an unsupported 4-cation-layer (010) slab cleaved from ferroelectric o-HfO₂ (Pca21) (top and bottom surfaces each losing 2 O per 26 Å² cell and gaining 2 F per O lost, polar direction c) was studied in r2SCAN on r2SCAN+rVV10 geometries (remark: not checked against measurements; it may have no barrier to the lower form; only metastable), where its energy with respect to the bulk monoclinic (P21/c) phase and isolated HF and H₂O molecules at 0 K equals -383.1 meV per cation.